DFT results

Crystal & Symmetry & System & Method & Photon energy at which the absorption coefficient reaches 1 μm⁻¹ with spin-orbit coupling [eV] \\
\hline
orthorhombic Pb$_{2}$OF$_{2}$ & Pnma & gap: HSE06, wavelength: 589, thickness: 500 & PBE with spin-orbit coupling, by independent particles and with the shift to HSE06's gap, where absorption reaches 1 per μm & 3.75 \\
tetragonal LuNaO$_{2}$ & I4$_{1}$/amd & gap: HSE06, wavelength: 589, thickness: 500 & PBE with spin-orbit coupling, by independent particles and with the shift to HSE06's gap, where absorption reaches 1 per μm & 5.74 \\